{"compound": "wurtzite aluminum phosphide", "space_group": "P6₃mc", "system": "under 0.5 GPa", "method": "PBEsol on HSE06 bands + spin-orbit coupling", "electron mobility averaged over all directions at 300 K [cm²/(V s)]": 329.1, "mobility of electrons within the basal plane at T = 300 K [cm²/(V s)]": 427.9, "mobility of electrons parallel to the c axis at T = 300 K [cm²/(V s)]": 131.4, "hole mobility μh at 300 K (averaged over directions) [cm²/(V s)]": 108.2, "μh,ab (300 K) [cm²/(V s)]": 120.2, "hole mobility parallel to c at T = 300 K [cm²/(V s)]": 84.29, "experiment": "AlP (zincblende, F-43m) at ambient pressure: electron mobility 80 cm²/(V s) (300 K, high-purity), electron mobility 80 cm²/(V s) (300 K, high purity)"}
{"compound": "ordered MgBr₀.₅I₁.₅", "space_group": "Pm", "method": "HSE06+BSE", "n_BSE(589 nm)": 2.209}
{"compound": "Ta4Nb4MnFe", "space_group": "Cmmm", "system": "+0.8% uniaxial strain along [010]", "method": "HSE06 hybrid DFT", "calculated band-gap energy [eV]": 0.0}
{"compound": "Sc₂Se", "space_group": "P4/nmm", "system": "using the Sc₂S cell parameters", "method": "r2SCAN meta-GGA", "density of states within about 0.2 eV of the Fermi energy [states/eV per atom]": 0.698}
{"compound": "Sc₂ZrGaO", "space_group": "P4/mmm", "method": "DFT (PBEsol)", "ρ0λ within the basal plane [10⁻¹⁶ Ω m²]": 12.41, "out-of-plane (c-axis) ρλ product [10⁻¹⁶ Ω m²]": 16.48, "ν_VRH": 0.293, "polycrystalline longitudinal sound velocity [km/s]": 6.155, "S-wave velocity of the polycrystalline material [km/s]": 3.329, "Debye temperature ΘD from the average sound velocity [K]": 437.3}
{"compound": "HgZn₅S₄Te₂", "space_group": "R3", "method": "r2SCAN meta-GGA", "softest optical mode frequency at q = 0 (negative if unstable) [cm-1]": 40.44}
{"compound": "PtGeSTe", "space_group": "C2/m", "method": "r2SCAN meta-GGA", "atomic volume [A^3/atom]": 22}
{"compound": "IrRu₃", "space_group": "P6₃/mmc", "method": "DFT (PBEsol)", "remark": "doubtful", "density of states within about 0.2 eV of the Fermi energy [states/eV per atom]": 0.836}
{"compound": "Mg₂Ga", "space_group": "P6₃/mmc", "method": "r2SCAN meta-GGA", "formation energy per atom [eV atom⁻¹]": 0.0, "experiment": "Mg2Ga (P-62c): formation enthalpy -27.2 kJ/mol (derived from measured fusion and liquid mixing enthalpies, fusion and mixing calorimetry)"}
{"compound": "LaCu₂Si", "space_group": "R3̄m", "method": "HSE06 hybrid DFT", "remark": "without LO-TO splitting", "highest Γ-point phonon frequency [cm-1]": 315}
{"compound": "K₆O₂Se", "space_group": "P3̄1m", "method": "r2SCAN meta-GGA", "formation energy per atom [eV atom⁻¹]": -1.2}
{"compound": "Sr₂TiAlO₆", "space_group": "Fm3̄m", "method": "r2SCAN meta-GGA", "density of states within about 0.2 eV of the Fermi energy [states/eV per atom]": 0.435}
{"compound": "Nb₂VRh", "space_group": "P4/mmm", "method": "HSE06 hybrid DFT", "softest optical mode frequency at q = 0 (negative if unstable) [cm-1]": 78.81}
{"compound": "ordered AlP₀.₂₅As₀.₂₅Sb₀.₅", "space_group": "P3m1", "method": "HSE06 hybrid DFT", "formation energy per atom [eV atom⁻¹]": -0.4}
{"compound": "Hf2Ge2SeS", "space_group": "P4mm", "method": "DFT (PBEsol)", "softest optical mode frequency at q = 0 (negative if unstable) [cm-1]": 89.40}
{"compound": "FePtO₃", "space_group": "R3̄", "method": "vdW-DF2", "remark": "not the ground state", "magnetic moment per atom [μB/atom]": 0.0}
{"compound": "AgAuCuVTe₄", "space_group": "P222", "method": "r²SCAN+SOC", "formation energy per atom [eV atom⁻¹]": -0.2}
{"compound": "InGaSe₂Te", "space_group": "Cm", "system": "-0.75% (001) biaxial strain", "method": "rVV10", "atomic volume [A^3/atom]": 29}
{"compound": "AgAuN₄Te₂", "space_group": "P1̄", "system": "ε_[010] = -0.75%, uniaxial", "method": "r²SCAN+D3(BJ)-ATM+SOC", "calculated band-gap energy [eV]": 0.3}
{"compound": "AlGeO₃", "space_group": "P3̄1m", "system": "under 2.5 GPa", "method": "r2SCAN meta-GGA", "softest optical mode frequency at q = 0 (negative if unstable) [cm-1]": 204.3, "average lattice thermal conductivity at 300 K [W/(m K)]": 49.45, "lattice thermal conductivity perpendicular to the c axis at 300 K [W/(m K)]": 56.11, "lattice thermal conductivity parallel to c (300 K) [W/(m K)]": 36.12, "lattice thermal conductivity (κxx + κyy + κzz)/3 at 300 K with one isotope per element [W/(m K)]": 51.41}
{"compound": "Ti₂MoCu₆", "space_group": "P6/mmm", "method": "PET-MAD-S 1.6 (machine-learned potential)", "atomic volume [A^3/atom]": 13}
{"compound": "MgZr₃", "space_group": "I4/mmm", "system": "-0.75% (001) biaxial strain", "method": "r2SCAN meta-GGA", "mean Fermi speed [10⁵ m/s]": 2.510, "ΔE vs. the undeformed cell [meV per atom]": 1.250, "half-trace of the in-plane stress tensor (compression negative) [GPa]": -1.133}
{"compound": "BaSnS₃", "space_group": "R3̄c", "method": "SevenNet-0 (machine-learned potential)", "atomic volume [A^3/atom]": 26}
{"compound": "WRu3Si4", "space_group": "R3", "system": "+0.75% shear strain between [11-20] and [1-100]", "method": "r2SCAN meta-GGA", "density of states within about 0.2 eV of the Fermi energy [states/eV per atom]": 0.533, "ΔE vs. the undeformed cell [meV per atom]": 0.292, "shearing stress (τ) [GPa]": 0.925}